Computed values

Q: What does DFT (r2SCAN) give for TaNbHf3Mn (R3m, #160) (remark: doubtful: it includes the strain energy of another functional's geometry)?
A: The E_form is 0.2 eV atom⁻¹.

Q: What does DFT (PBEsol) give for TiHfCN (P4/mmm, #123)?
A: The density of states within about 0.2 eV of the Fermi energy is 0.310 states/eV per atom and the mean Fermi speed is 6.451 10⁵ m/s.

Task: estimate the DFT (LDA) result for PbSi3C2Ge2 (R3m).
Answer: E_form 0.2 eV atom⁻¹

Q: What does DFT (PBEsol) give for FeMoPBi (P3m1)?
A: The cell volume per atom is 16 Å³/atom.